Calculated properties

amorphous SiO2 with 4.1 Si-CH3 per nm², C atom (in C2H5; bonded to 2 H and C, and to Si of the surface) of reacted AlEt3 (split into C4H10Al (on O) and C2H5 (on Si)), coverage 0.69 per nm² by r2SCAN ΔSCF on r2SCAN+rVV10 geometries (remark: not checked against measurements; one small patch, and a learned potential made the glass; other products may be lower) -> C 1s core-level shift vs. C bonded to 2 H, C and Al in gas-phase Al(C2H5)3 0.05 eV, initial-state part of the C 1s shift (relative to C bonded to 2 H, C and Al in gaseous AlEt3) 0.77 eV, final-state (screening) part of the C 1s shift (relative to C bonded to 2 H, C and Al in gaseous AlEt3) -0.72 eV
(2×2)-O/Ru(0001) (0.25 ML, hcp hollow), C atom (bonded to 2 H and 2 C; one of 2 alike) of intact adsorbed BuOH, coverage 0.99 per nm² by r2SCAN ΔSCF on r2SCAN+rVV10 geometries (remark: not checked against measurements; the hole is probably overscreened in this small cell) -> core-level C 1s binding-energy shift (relative to C bonded to 2 H and 2 C in gaseous BuOH, 1.52 and 1.52 Å from its heavy neighbours, after adding the adsorbate-free surface's work function) -0.58 eV, final-state (screening) part of the C 1s shift (relative to C bonded to 2 H and 2 C in gaseous BuOH, 1.52 and 1.52 Å from its heavy neighbours, after adding the adsorbate-free surface's work function) -1.50 eV
amorphous HfO2 surface with OH at an areal density of 6.7 nm⁻², C atom (bonded to H and 2 N; C-N 1.33 to 1.34 Å) of intact adsorbed 1,2,4-triazole, coverage 0.84 per nm² by r2SCAN ΔSCF on r2SCAN+rVV10 geometries (remark: not checked against measurements; one small patch, and a learned potential made the glass; less sure, as electrons probably drifted into a level that the hole pulls down) -> core-level C 1s binding-energy shift (relative to C bonded to H and 2 N in gaseous triazole, 1.32 and 1.34 Å from its heavy neighbours) -0.98 eV, final-state (screening) part of the C 1s shift (relative to C bonded to H and 2 N in gaseous triazole, 1.32 and 1.34 Å from its heavy neighbours) -1.43 eV